DFT results

Crystal, Symmetry, Case, Theory, Remark, Result
Zn5Pd, "P-62m, no. 189", -, PBEsol, -, density of states within about 0.2 eV of the Fermi level 0.254 states/eV per atom
Au9Mg2, "C2/m, no. 12", "(001)-oriented surface, 12.4 Å slab", r2SCAN, -, density of states within about 0.2 eV of the Fermi level 0.290 states/eV per atom
Ba4SrZn5, P4/mmm, "(110) surface, 11.2 Å film", HSE12s, -, density of states within about 0.2 eV of the Fermi level 0.840 states/eV per atom
Pt2YMg, -, "slab cut parallel to the (110) plane, ca. 7 Å thick, outermost magnesium exchanged for indium", r2SCAN, -, density of states within about 0.2 eV of the Fermi level 0.321 states/eV per atom
Cu2Ti3, "I4/mmm, no. 139", "(110)-oriented surface, 6.5 Å slab", HSE06, -, density of states within about 0.2 eV of the Fermi level 0.709 states/eV per atom
AlGaHf, "P4/nmm, no. 129", "(001)-oriented surface, 7.0 Å slab", r²SCAN+D3(BJ)-ATM, -, density of states within about 0.2 eV of the Fermi level 0.801 states/eV per atom
Ag4Cu, C2/c, "(001) surface, 6.9 Å film", HSE06, -, density of states within about 0.2 eV of the Fermi level 0.272 states/eV per atom
ordered ZrIn0.5Al0.5, "I4/mmm, no. 139", "(100)-oriented surface, 6.5 Å slab", PBEsol, -, density of states within about 0.2 eV of the Fermi level 1.042 states/eV per atom
WSc, "P4/nmm, no. 129", "(001)-oriented surface, 7.5 Å slab", r²SCAN+SOC, -, density of states within about 0.2 eV of the Fermi level 0.799 states/eV per atom
AuSn, "Pm-3m, no. 221", "(110)-oriented surface, 12.3 Å slab", HSE06, -, density of states within about 0.2 eV of the Fermi level 0.287 states/eV per atom
Rh3MnZr4, "P4/mmm, no. 123", "(110)-oriented surface, 9.1 Å slab", r2SCAN, doubtful, density of states within about 0.2 eV of the Fermi level 0.580 states/eV per atom
Co5Ge3, "P63/mcm, no. 193", "(10-11)-oriented surface, 7.4 Å slab", HSE06, -, density of states within about 0.2 eV of the Fermi level 0.147 states/eV per atom; spin polarisation near the Fermi level 93.67 %; largest spin moment on one atom 1.889 μB
CuBa2O3, "Immm, no. 71", -, r²SCAN-L, -, density of states within about 0.2 eV of the Fermi level 0.120 states/eV per atom
ordered TaW0.5Mo0.5, "P4/mmm, no. 123", "(110)-oriented surface, 4.5 Å slab", r2SCAN, -, density of states within about 0.2 eV of the Fermi level 1.186 states/eV per atom
L12 TiIr3, Pm-3m, "(311) surface, 3.5 Å film", r2SCAN, -, density of states within about 0.2 eV of the Fermi level 1.240 states/eV per atom
NbZr3S8, "R-3m, no. 166", "free-standing 2D crystal, 2-layer slab", rev-vdW-DF2, -, density of states within about 0.2 eV of the Fermi level 0.384 states/eV per atom
Mo3V, "Immm, no. 71", "(010)-oriented surface, 8.7 Å slab", HSE12s, doubtful, density of states within about 0.2 eV of the Fermi level 0.596 states/eV per atom
ZrHfAsP, "P-3m1, no. 164", "(11-20)-oriented surface, 3.7 Å slab", PBEsol, -, density of states within about 0.2 eV of the Fermi level 0.492 states/eV per atom
Zr2PtSi2, Immm, -, r²SCAN+SOC, -, density of states within about 0.2 eV of the Fermi level 0.507 states/eV per atom
TiGe, -, "slab cut parallel to the (001) plane, approximately 9 Å thick", optB86b-vdW, -, density of states within about 0.2 eV of the Fermi level 0.508 states/eV per atom
Ga6Co5Mn, "Immm, no. 71", "(001)-oriented surface, 6.0 Å slab", r2SCAN, doubtful, density of states within about 0.2 eV of the Fermi level 0.344 states/eV per atom; spin polarisation near the Fermi level -0.12 %; largest spin moment on one atom 3.602 μB
Ni3Sr2, "P-3m1, no. 164", "(10-10)-oriented surface, 14.0 Å slab", r²SCAN+rVV10, -, density of states within about 0.2 eV of the Fermi level 1.021 states/eV per atom
Ag3Br2Cl2, "P-1, no. 2", "(110)-oriented surface, 9.2 Å slab", LDA, -, density of states within about 0.2 eV of the Fermi level 0.371 states/eV per atom
GaZnFe4, "C2/m, no. 12", -, optB88-vdW, -, density of states within about 0.2 eV of the Fermi level 0.404 states/eV per atom; spin polarisation near the Fermi level 16.63 %; largest spin moment on one atom 2.262 μB
Sc2Sb, -, "slab cut parallel to the (101) plane, ca. 7 Å thick, outermost scandium exchanged for copper", OFR2, -, density of states within about 0.2 eV of the Fermi level 0.359 states/eV per atom
NiCaCN, -, "slab cut parallel to the (100) plane, about 9 Å thick, orientation given in the ordered crystal's axes, with strontium in place of the outermost calcium", HSE06, -, density of states within about 0.2 eV of the Fermi level 0.344 states/eV per atom
Ni3Ta, -, "slab cut parallel to the (0001) plane, ca. 13 Å thick, outermost nickel exchanged for cobalt", BEEF-vdW, -, density of states within about 0.2 eV of the Fermi level 0.785 states/eV per atom; spin polarisation near the Fermi level -39.95 %; largest spin moment on one atom 0.393 μB
Cu2CaSi, "P63/mmc, no. 194", "(10-10)-oriented surface, 10.5 Å slab", LDA, doubtful, density of states within about 0.2 eV of the Fermi level 0.462 states/eV per atom
SrBaGe3, "Cmcm, no. 63", -, r²SCAN+SOC, -, density of states within about 0.2 eV of the Fermi level 0.501 states/eV per atom
Ga3Pt2Mg4, "C2/m, no. 12", -, OFR2, -, density of states within about 0.2 eV of the Fermi level 0.253 states/eV per atom
Zn6Ni5Mn, "Immm, no. 71", "(001)-oriented surface, 5.6 Å slab", HISS, -, density of states within about 0.2 eV of the Fermi level 0.266 states/eV per atom; spin polarisation near the Fermi level -16.50 %; largest spin moment on one atom 4.192 μB
Ag4ScY, "P4/mmm, no. 123", "(101)-oriented surface, 10.0 Å slab", optB86b-vdW, -, density of states within about 0.2 eV of the Fermi level 0.577 states/eV per atom